compound; space group; theory; minimum optical phonon frequency ω_min at the Γ point (imaginary modes negative) [cm⁻¹]
HfGeN2; P4/mmm, tetragonal; MACE-MPA-0 (machine-learned potential); -288.2
HfWN2; P-6m2, hexagonal; SevenNet-0 (machine-learned potential); 77.99